DFT results

Calculations on rhombohedral MgZn₂Be₃As₃H₃ in R3 with r²SCAN (remark: doubtful: the cell and its end members may not have kept one structure) yield an enthalpy of mixing ΔH_mix from the P3m1 end members MgBeAsH and ZnBeAsH of -1.990 meV/atom.